{"formula": "intermetallic Hf₄Co₂IrCu", "sg": "R-3m, #166", "xc": "r2SCAN", "unsigned quadrupole coupling constant (QCC) of Cu [MHz]": 1.08, "maximum copper nuclear quadrupole resonance (NQR) frequency [MHz]": 0.540}
{"formula": "intermetallic Hf₃CuZn₂", "sg": "P4/mmm, #123", "xc": "r2SCAN", "unsigned quadrupole coupling constant (QCC) of Zn [MHz]": 0.421, "maximum zinc nuclear quadrupole resonance (NQR) frequency [MHz]": 0.126}
{"formula": "rubidium thallium magnesium bromide Rb₂TlMg₂Br₇", "sg": "I4/mmm, #139", "xc": "r2SCAN+rVV10", "Mg–Br nearest-neighbor distance [Å]": 2.62, "Rb–Br nearest-neighbor distance [Å]": 3.38, "Tl–Br nearest-neighbor distance [Å]": 3.66}
{"formula": "ordered NiGe₀.₇₅Si₀.₂₅", "sg": "Pm, #6", "xc": "r2SCAN", "L* value": 79, "redness (a*)": -1, "colour coordinate b*": 6, "CIELAB chroma C*": 6}
{"formula": "CsNa2Tl3Cl6", "sg": "C2/m", "xc": "r2SCAN with spin–orbit coupling", "spin splitting ΔEVB [meV]": 0.00, "valence-band spin-splitting constant [eV Å]": 0.00, "conduction-band spin splitting [meV]": 0.00, "conduction band spin splitting parameter αc [eV Å]": 0.00}
{"formula": "AlCu₂Se₂S", "sg": "Cc, #9", "xc": "r2SCAN", "remark": "metallic, and in good metals electrons carry most of the heat", "B/G": 3.13, "longitudinal acoustic velocity [km/s]": 4.82, "vt [km/s]": 2.28, "average acoustic velocity [km/s]": 2.57, "Debye temperature (ΘD) [K]": 281, "κ_min [W/m-K]": 0.71}
{"formula": "silicon pyrophosphate", "sg": "P6₃/m, #176", "xc": "r2SCAN", "B/G": 1.27, "longitudinal acoustic velocity [km/s]": 8.18, "vt [km/s]": 5.07, "average acoustic velocity [km/s]": 5.59, "Debye temperature (ΘD) [K]": 735, "κ_min [W/m-K]": 2.0}
{"formula": "platinum bismuth iodide Pt₅Bi₈I₃", "sg": "C2/m, #12", "xc": "r2SCAN+rVV10", "electronic density of states N(EF) with SO coupling [per eV per atom]": 0.29}
{"formula": "sodium magnesium phosphate", "sg": "Pnma, #62", "xc": "r2SCAN with spin–orbit coupling", "spin splitting ΔEVB [meV]": 0.00, "valence-band spin-splitting constant [eV Å]": 0.00, "conduction-band spin splitting [meV]": 0.00, "conduction band spin splitting parameter αc [eV Å]": 0.00}
{"formula": "CsZnCmS₃", "sg": "Cmcm, #63", "xc": "r2SCAN+rVV10", "formation energy per atom [eV/atom]": -1.7}
{"formula": "γ-lithium beryllium silicate", "xc": "r2SCAN", "formation energy per atom [eV/atom]": -2.8}
{"formula": "manganese indium aluminum selenide MnInAlSe₄", "sg": "I-4, #82", "xc": "r2SCAN+rVV10", "Bader volume averaged over Mn sites [Å³]": 15.4, "Bader volume averaged over In sites [Å³]": 20.6, "Bader volume averaged over Al sites [Å³]": 6.3, "Bader volume averaged over Se sites [Å³]": 35.7}
{"formula": "CsRbNpF6", "sg": "P-31c", "xc": "r2SCAN", "computed Eg (direct) [eV]": 2.02, "computed SOC-corrected band gap [eV]": 1.95}
{"formula": "CoTlSbCl₆", "sg": "P312, #149", "xc": "r2SCAN+U+rVV10", "Bader volume averaged over Tl sites [Å³]": 32.9, "Bader volume averaged over Co sites [Å³]": 10.7, "Bader volume averaged over Sb sites [Å³]": 18.7, "Bader volume averaged over Cl sites [Å³]": 31.8}
{"formula": "CoMn2S4", "sg": "C2/m", "xc": "HSE06", "computed bandgap energy [eV]": 0.0}
{"formula": "CsCe(CO3)2", "sg": "C2/c", "xc": "r2SCAN+U", "Cs-site Vzz [×10²¹ V/m²]": 2.87, "ηQ(Cs)": 0.99, "unsigned quadrupole coupling constant (QCC) of Cs [MHz]": 0.238, "maximum cesium nuclear quadrupole resonance (NQR) frequency [MHz]": 0.046, "C-site Vzz [×10²¹ V/m²]": 2.89, "ηQ(C)": 0.19}
{"formula": "La2CdIn", "sg": "Fm-3m", "xc": "r2SCAN", "La–Cd nearest-neighbor distance [Å]": 3.42, "La–In nearest-neighbor distance [Å]": 3.42}
{"formula": "intermetallic LiAu₂Zn₂", "sg": "C2/m, #12", "xc": "r2SCAN", "450 nm reflectance [%]": 69, "550 nm reflectance [%]": 68, "633 nm reflectance [%]": 75, "650 nm reflectance [%]": 76}
{"formula": "Ag₃Cr(NH₃)₆(CN)₆·2H₂O", "sg": "P-1, #2", "xc": "HSE06", "computed Eg (direct) [eV]": 4.29}
{"formula": "Ce(IO3)4", "sg": "P42/n", "xc": "r2SCAN+rVV10", "computed Eg (direct) [eV]": 1.89, "computed SOC-corrected band gap [eV]": 1.76}
{"formula": "indium vanadium chloride InV₂Cl₆", "sg": "P-31m, #162", "xc": "r2SCAN+U+rVV10", "Bader volume averaged over In sites [Å³]": 21.4, "Bader volume averaged over V sites [Å³]": 10.9, "Bader volume averaged over Cl sites [Å³]": 27.9}
{"formula": "intermetallic Sr₂Cu₁₅Ga₂", "sg": "R-3m, #166", "xc": "r2SCAN", "plasma frequency ωp [eV]": 4.59, "square root of the mean-square Fermi velocity [×10⁵ m/s]": 5.53, "resistivity–mean free path product (ρλ) [×10⁻¹⁶ Ω m²]": 13.8, "minimum plasma energy ħω_p [eV]": 4.36, "plasma frequency along the direction where it is highest [eV]": 5.02, "product of bulk resistivity and mean free path (ρ0λ) along the optimal axis [×10⁻¹⁶ Ω m²]": 12.1}
{"formula": "CsC₄O₃SF₉", "sg": "P2₁, #4", "xc": "r2SCAN with spin–orbit coupling", "spin splitting ΔEVB [meV]": 0.00, "conduction-band spin splitting [meV]": 0.00}
{"formula": "Mn2CrGe", "sg": "F-43m", "xc": "r2SCAN", "remark": "metallic, and in good metals electrons carry most of the heat", "B/G": 3.71, "longitudinal acoustic velocity [km/s]": 4.42, "vt [km/s]": 1.97, "average acoustic velocity [km/s]": 2.22, "Debye temperature (ΘD) [K]": 271, "κ_min [W/m-K]": 0.78}
{"formula": "copper magnesium zinc oxide CuMg₁₄ZnO₁₆", "sg": "P4/mmm, #123", "xc": "r2SCAN", "me* in the ab plane [m_0]": 35, "electron mass parallel to the c-axis [m_0]": 1.5}
{"formula": "lead bismuth sulfide PbBi₄S₇", "sg": "Cm, #8", "xc": "r2SCAN+rVV10", "Pb-site Vzz [×10²¹ V/m²]": 18.4, "ηQ(Pb)": 0.70}
{"formula": "Cs2Na2PuS4", "sg": "C2/m", "xc": "HSE06", "computed bandgap energy [eV]": 1.9}
{"formula": "silver tantalum sulfide AgTa₄S₈", "sg": "Pm, #6", "xc": "r2SCAN+rVV10", "N_4d(EF) of Ag in states/(eV·Ag atom)": 0.050, "N_5d(EF) of Ta in states/(eV·Ta atom)": 0.88, "N_3p(EF) of S in states/(eV·S atom)": 0.13}
{"formula": "Sr2MgPt2Sn3", "sg": "Cm", "xc": "r2SCAN", "bare Drude plasma energy [eV]": 3.49, "minimum unscreened ħω_p over polarizations [eV]": 2.91, "lowest-energy plasmon [eV]": 12.38, "solar absorptivity of the opaque material [%]": 46, "visible light transmittance of a 10 nm film [%]": 30, "spectral width of the indefinite-permittivity range [eV]": 0.00}
{"formula": "K₉O₂Br₃F", "sg": "P-3m1, #164", "xc": "r2SCAN+rVV10", "average partial charge on potassium by Bader partitioning [e]": 0.77, "average partial charge on oxygen by Bader partitioning [e]": -1.53, "average partial charge on bromine by Bader partitioning [e]": -0.99, "average partial charge on fluorine by Bader partitioning [e]": -0.91}
{"formula": "FeMn₃AsP₃", "sg": "Pm, #6", "xc": "r2SCAN", "compression modulus [GPa]": 93}
{"formula": "Sr2Cu4Al5", "sg": "Fmmm", "xc": "r2SCAN", "elastic stiffness C44 [GPa]": 51.3, "elastic stiffness C55 [GPa]": 68.8, "elastic stiffness C66 [GPa]": 43.1}